Q: What does HSE03 give for Mo3Nb2Si10 (010) [Fmmm] (8.0 Å thick)?
A: The work function φ is 4.34 eV.

Task: estimate the LDA result for Cu2In3Y3 (10-10) [P-62m] (19.4 Å thick).
Answer: work function φ 3.68 eV

Q: What does rev-vdW-DF2 give for Ge2Pd7Sn (100) [I4/mmm] (4.0 Å thick)?
A: The work function φ is 4.97 eV.

Task: estimate the r²SCAN result for Mo3Ta2 (110) [P4/mmm] (9.0 Å thick).
Answer: work function φ 4.58 eV

Q: What does r2SCAN+SOC give for AgIn4La5 (110) [P4/mmm] (5.2 Å thick)?
A: The work function φ is 2.74 eV.

Task: estimate the HSE06 result for CuSr2 (101) [I4/mcm] (12.9 Å thick).
Answer: work function φ 2.52 eV

Task: estimate the optB86b-vdW result for Fe2Ga3 (0001) [P-3m1] (19.5 Å thick).
Answer: work function φ 4.72 eV

Task: estimate the r²SCAN result for a (10-10) film of Ag6CaSr2 (~7 Å thick ({11-20} of the parent hexagonal lattice)) (remark: doubtful: the k-mesh, or the interpolation on it, may be too coarse).
Answer: work function φ 3.36 eV

Q: What does r²SCAN give for Fe3Ga2 (10-11) [R-3m] (4.2 Å thick)?
A: The work function φ is 4.43 eV.

Q: What does HISS give for InPt4 (100) [I4/m] (12.5 Å thick)?
A: The work function φ is 5.07 eV.

Task: estimate the HSE06 result for CuGeHfSi (101) [P4/nmm] (10.3 Å thick).
Answer: work function φ 4.93 eV

Task: estimate the HSE06 result for C2MoTi (10-10) [R-3m] (3.5 Å thick).
Answer: work function φ 3.76 eV

Q: What does r2SCAN+D3(BJ)-ATM give for the (10-10) surface of Y3CuAl5 [P-62m] (18.1 Å film)?
A: The work function φ is 3.31 eV.

Task: estimate the LDA result for the (11-20) surface of PtPdSi4 [R-3m] (6.1 Å film).
Answer: work function φ 5.11 eV

Q: What does r2SCAN+SOC give for CaGa3Ru2 (110) [Cmcm] (6.0 Å thick)?
A: The work function φ is 3.84 eV.

Task: estimate the LDA result for AsC2PTi4 (11-20) [P-6m2] (4.7 Å thick).
Answer: work function φ 4.25 eV